Calculated properties

## orthorhombic Au3Cu [Cmmm, #65], point defect Pt_Cu, 25% Pt doping
optB86b-vdW results
D(E) averaged from about 0.4 eV below to about 0.4 eV above EF: 0.303 states/eV per atom

## HfSnO4 [Pmma]
r²SCAN results
cell parameter a: 3.997 Å
b: 6.457 Å
c lattice constant: 9.448 Å
volumetric mass density: 4.920 g/cm^3
mean nearest-neighbor separation: 1.973 Å
avg. distance from Hf to its 5 NNs: 2.021 Å